Calculated properties

Formula  Case  Functional  Remark  Initial mean ICOHP of intact Rh–Rh backbonds, surface Rh later bonded to 1 added N [eV]  Average back-bond ICOHP to Rh after surface modification (unbroken bonds, surface Rh with 1 added N) [eV]
N adsorbed on clean Rh(111), coverage 16.1 nm⁻²  0.75 nm² cell  r²SCAN+rVV10  a rebuilt layer, which a real surface needn't reach; from a provisional projection; r2SCAN+rVV10's magnetism here may be an artefact  -1.20  -1.03